Calculated properties

Within HSE06 hybrid DFT, B2 TiRh (space group No. 221) (remark: not checked against measurements; the lattice has imaginary phonons at 295 K in one or more functionals; this method has a lower state, which isn't used) is found to have a product of bulk resistivity and electron mean free path, ρ₀λ, for constant mean free path of 5.61 ×10⁻¹⁶ Ω m².
Within ωB97M-V//r²SCAN+rVV10, RuCp2 adsorbed on bare Si0.5Ge0.5(100), with buckled dimers (p(2×2)) (non-dissociative adsorption, θ = 0.82 nm⁻²) (remark: the same calculation in r2SCAN+rVV10 missed its lab check; partly dissociated, with a bond stretched by over 18%; one random arrangement of the alloy) is found to have an adsorption energy, defined as E(adsorbate/surface) − E(surface) − E(free adsorbate) of -1.74 eV.
Within r²SCAN+rVV10//rev-vdW-DF2, surface decomposition of Ru(CO)* to Ru* + CO* over Ru(0001) (remark: this method puts whole depositions too far uphill) is found to have a reaction energy relative to isolated adsorbed species, without coadsorbate interactions of -0.21 eV.
Substitutional bismuth in Al (aluminum) (space group Fm3̄m) was studied in PBEsol + defect scattering theory, where its residual resistivity increase per at.% of defects, dilute limit equals 1.31 μΩ cm per at.%.
Within r²SCAN + transition-state theory with a kT/h prefactor, a Si dangling bond (backed by three Si, a centre of the Pb family) near the interface of Si4O5N2 on Si(001) (0.9 Å into the Si from interface 1, total charge 0, reaction: Si• + H2 → Si-H + H) (remark: one path at one site in one model; the released atom ends up bonded, not free; the same calculation in HSE06 missed its lab check) is found to have a log10 of the backward rate constant in s⁻¹, including ZPE correction, at 125 °C of 10.5 and a log10 of the backward rate constant in s⁻¹, including ZPE correction, at 400 °C of 11.7.
Within ωB97M-V/C-PCM//B3LYP-D4, the aqueous cleavage of the Si-O bond of Si(OH)2F-OSi(OH)3 (a cluster model of SiO2) by HF with H3O⁺ (3 further explicit waters, etchant at 1 mol/L, its parts already together, associative path) (remark: this method missed its lab check) is found to have an effective activation Gibbs energy at 25 °C (maximum rise above the lowest preceding minimum, reactants included) of 43.6 kJ mol⁻¹ and a log10 of the Eyring rate constant per bond (s⁻¹) at 25 °C and 1 M preassociated etchant of 5.2.
Within a collision-limit estimate on r²SCAN-D4//PBE0-D3(BJ), the gas-phase reaction MoOF4 → MoF4 + O (remark: not checked against measurements) is found to have an upper limit of log10 k∞ (k∞ in s⁻¹) at 200 °C of -49.4, an upper limit of log10 k∞ (k∞ in s⁻¹) at 300 °C of -37.6 and an upper limit of log10 k∞ (k∞ in s⁻¹) at 400 °C of -29.3.
Si diffusion via vacancies in TiN (space group No. 225) (substitutional on the N site, paired with V_N) was studied in HSE06 on r²SCAN geometries (remark: not checked against measurements; a hybrid on so coarse a k-mesh is unreliable in a metal; activation energies built on it missed their lab check), where its barrier to long-range 3D migration equals 2.73 eV.